Computed values

r2SCAN meta-GGA predicts that intermetallic SrAg₅Bi₃ (P3̄, #147) has a net magnetization of 0.00 μB/atom.
derived from the RPA on the volume (on r2SCAN's orbitals) predicts that Mg2(BO3)(OH) (Pnma) has a RPA mass density of 2.92 g/cm³.
r2SCAN meta-GGA gives platinum gallium silicide (Pt₂Ga₃Si) (Pn3̄m, #224) a calculated density of 10.26 g/cm³, an energy relative to competing phases of 12 meV atom⁻¹, a crystal binding energy relative to isolated atoms of 4.68 eV per atom and a density of states at the Fermi energy of 0.36 per eV per atom.
r2SCANh gives Br1 Sb1 Se2 Zn4 (I4̄2m, #121) an E_f of -0.65 eV per atom.
r2SCAN meta-GGA predicts that palladium indium silicide (Pd₃InSi₄) (P6/mmm, #191) has a calculated density of 5.60 g/cm³, an energy relative to competing phases of 314 meV atom⁻¹, a crystal binding energy relative to isolated atoms of 4.28 eV per atom and a density of states at the Fermi energy of 0.24 per eV per atom.
r2SCAN meta-GGA gives B2S (P-3m1) an atomic volume of 10.1 Å³/atom.
r2SCAN+U predicts that ruthenium tungsten oxide (RuWO₄) (P2₁2₁2, #18) has an E_f of -1.75 eV per atom.
HSE06 hybrid DFT gives CaCu3Ge4O12 (Im-3) a theoretical smallest direct gap of 4.02 eV.
r2SCAN meta-GGA gives iron cobalt germanide (Fe₆CoGe) (R3̄m, #166) a net magnetization of 2.21 μB/atom.
r2SCAN meta-GGA predicts that manganese gallium germanide (Mn₄GaGe₃) (R3, #146) has an energetic preference for ferromagnetism over the lowest-lying alternative ordering of -14 meV per magnetic atom.
r2SCAN+U gives strontium nickel oxide (SrNi₂O₄) (P2₁/m, #11) (remark: the magnetic order is undecided) a maximum on-site magnetic moment of 0.99 μB, a μ_0M_s of 0.14 T and an energetic preference for ferromagnetism over the lowest-lying alternative ordering of -2 meV per magnetic atom.
r2SCAN meta-GGA gives F20 In3 N2 O2 Sc3 (P1, #1) an atomic volume of 14.8 Å³/atom.
rev-vdW-DF2 predicts that Po1 Se1 Te1 (P3̄m1, #164) has a calculated density of 7.23 g/cm³ and an energy relative to competing phases of 7 meV atom⁻¹.
r2SCAN meta-GGA predicts that platinum molybdenum oxide (Pt₂MoO₇) (P2₁/c, #14) has an atomic volume of 11.0 Å³/atom.
r2SCAN meta-GGA predicts that intermetallic Co₂Pd (P3̄m1, #164) has a net magnetization of 1.35 μB/atom.
r2SCAN+rVV10 gives In2 O7 W1 (Pna2₁, #33) an E_f of -1.75 eV per atom.